First-principles data

At the SCAN+rVV10 level, the monoclinic Ti3Al7 (110) surface (space group C2/m) (11.2 Å film) shows an electronic density of states near the Fermi level (within about 0.2 eV) of 0.462 states/eV per atom.
At the PET-MAD-S 1.6 (machine-learned potential) level, AgTlS2 (space group I-42d) shows an arithmetic mean of the Voigt and Reuss shear moduli of 12.61 GPa, a Hill-averaged Young's modulus of 35.03 GPa, a C11 of 60.64 GPa, a C12 of 48.67 GPa, a C13 of 48.82 GPa and a C33 of 61.20 GPa.
According to DFT-PBEsol, the trigonal Ru3Pt2Ni (11-20) surface (space group P3m1) (4.1 Å film) has an electronic density of states near the Fermi level (within about 0.2 eV) of 1.654 states/eV per atom, an electron spin polarization in an energy window around EF of -9.44 % and a largest local spin magnetic moment μ_spin of 0.516 μ_B.
According to HISS+SOC, the tetragonal Ba2LaRh (100) surface (space group P4/nmm) (6.1 Å film) has a theoretical energy band gap of 0.00 eV.
At the hybrid DFT (HSE06) level, the (100) surface of BiSO (space group I4/mmm) (7.8 Å film) shows a theoretical energy band gap of 1.66 eV.
At the DFT (r2SCAN) level, the tetragonal CaIrSn3 (100) surface (space group I4mm) (4.7 Å film) shows a surface energy of 0.67 J m-2.
According to DFT (r2SCAN), orthorhombic MgCdGa7 (space group Imm2) has a heat of formation of 0.07 eV/atom.
According to DFT-PBEsol, orthorhombic Rh6NiAl5 (space group Cmmm) (remark: without LO-TO splitting) has a highest-frequency Γ mode without LO–TO splitting of 394 cm^-1.
At the hybrid DFT (HSE06) level, the rhombohedral Sc3S2 (0001) surface (space group R-3c) (8.8 Å film) shows a theoretical energy band gap of 0.00 eV.
According to DFT-PBEsol, the (11-20) surface of SrBeAsH (space group P3m1) (4.0 Å film) has an electron affinity (EA) of 2.67 eV.
According to DFT-PBEsol, rhombohedral SrTiSb2 (space group R-3m) has a bulk modulus K of 57 GPa.
At the r²SCAN+rVV10 level, Ir4In3Sn3 (space group P2/m) shows a volume of 19.2 Å³ per atom.
According to GAM, the tetragonal RuPt8 (110) surface (space group I4/mmm) (11.7 Å film) has an electronic density of states near the Fermi level (within about 0.2 eV) of 1.887 states/eV per atom.
According to DFT-PBEsol, rhombohedral NaAl2TaO6 (space group R-3) has a bulk modulus K of 146 GPa.
At the MACE-MPA-0 (machine-learned potential) level, Se substituting for P in MgZnSi2P4 (space group I-4) (1 in 16) shows an energy of substitution of -0.03 eV.
At the DFT-PBEsol level, a Co-on-Al substitution (CoAl) (site 1 of 2) in trigonal Sc9Al3O2 (space group P-3m1) (11.1% Co) shows an electronic density of states near the Fermi level (within about 0.4 eV) of 0.824 states/eV per atom, an electron spin polarization in an energy window around EF of 0.10 %, a net spin magnetic moment per cell of 0.351 μ_B and a largest local spin magnetic moment μ_spin of 0.444 μ_B.
According to DFT-PBEsol, Ir8Si3Ge (space group Pm) has a theoretical energy band gap of 0.00 eV.
According to DFT (LDA), the (110) surface of CoPS (space group P21/c) (11.3 Å film) (remark: doubtful: it includes the strain energy of another functional's geometry) has a surface energy of 2.07 J m-2.
At the DFT (r2SCAN) level, the tetragonal Nb4Mo3Cr (110) surface (space group P4/mmm) (9.0 Å film) (remark: doubtful) shows an electronic density of states near the Fermi level (within about 0.2 eV) of 0.827 states/eV per atom.
At the hybrid DFT (HSE06) level, rhombohedral MgGa2HfO6 (space group R3) shows a theoretical widest gap in the density of states around EF of 5.428 eV and a theoretical E_gap (HOMO-LUMO) of 5.428 eV.
At the r²SCAN+SOC level, the tetragonal Ti2Ag3 (100) surface (space group P4/nmm) (5.0 Å film) (remark: doubtful) shows a work function of 3.69 eV.
According to DFT-PBEsol, triclinic LiCdInTeSe2 (space group P1) (remark: doubtful) has an ε(0) of 10.5.
According to r²SCAN+rVV10, MgSc2GeO6 (space group R3) has a theoretical widest gap in the density of states around EF of 5.134 eV and a theoretical E_gap (HOMO-LUMO) of 5.134 eV.
According to hybrid DFT (HSE06), rhombohedral Al3PO7 (space group R3m) has a unit cell dimension a of 7.705 Å and a unit-cell edge length c of 6.497 Å.